## a 5-layer stack of InSe in AbbA CaaC BccB CaaC AbbA stacking, sites lettered from the bottom, anions in capitals
r2SCAN+rVV10 results
remark: not checked against measurements
difference in mean electrostatic potential at the atomic sites (layer 5 minus layer 4, counted from the bottom): -15.4 mV
areal density of electrons transferred upward from layer 4 to layer 5: 0.42 ×10¹² cm⁻²